PBE+D3(BJ) gives Be2CdZnSe4 (space group Cm) a hole effective mass (harmonic mean over directions) of 0.368 m_e.
PBEsol predicts that SrBiSbO6 (space group P312) has a lattice parameter along the a axis of 5.439 angstrom, a c-axis lattice parameter of 5.351 angstrom, a crystallographic density Dx of 6.231 g cm⁻³, an average nearest-neighbor distance of 2.080 angstrom and a minimum distance between any two atoms of 2.009 angstrom.
PBE0@PBE gives the (10-10) surface of wurtzite ZnS (space group P63mc) (6.7 Å film) an ionization potential (IP) of 7.25 eV. In the lab, ZnS (phase not stated) shows an ionisation energy of 7.5 eV (photothreshold).
PBEsol gives As substituting for S (site 1 of 2) in HgS (space group P63mc) (under +0.75% of biaxial strain in the (0001) plane, 1 in 16) a lattice parameter along the a axis of 4.196 angstrom, a c-axis lattice parameter of 13.59 angstrom, a mean dopant-site bond length (CN = 4) of 2.552 angstrom and a relative change in volume per atom of 0.606 %.
MACE-MPA-0 (machine-learned potential) predicts that the (11-20) surface of MgSiO3 (space group R3c) (9.8 Å film) has an E_surf of 0.89 J/m^2.
PBE gives germanium(110) (space group Ia-3) (film thickness: 5.0 Å, termination: H) an ionization potential (IP) of 4.89 eV.
PBE+D3(BJ) predicts that an ultrathin sheet of SnGeSSe3 (space group Cm) (2-layer slab) has a cleavage energy of 0.38 J/m^2.
PBE predicts that Cl replacing S in nickel subsulfide (space group R32) (doped with 7.14% chlorine and biaxially strained by -3% in the (0001) plane) has a lattice parameter along the a axis of 5.551 angstrom, a c-axis lattice parameter of 7.359 angstrom, a mean dopant-site bond length (CN = 6) of 2.339 angstrom and a relative change in volume per atom of 0.629 %.
PBEsol predicts that MnPtSb(110) (space group F-43m) (4.4 Å thin film) has a WF of 4.32 eV.
HSE06 gives Be3ZnS2Se2(11-20) (space group R3m) (3.6 Å thin film) an ionization potential (IP) of 7.08 eV.
WC gives the (10-10) surface of Zr2BC (space group R-3m) (3.9 Å film) an average DOS within approximately ±0.2 eV of the Fermi level of 0.368 states/eV per atom.
PET-OMat-S (machine-learned potential) predicts that Pt2Mo-type VNi2 (space group Immm) has a formation energy of -0.23 eV/atom.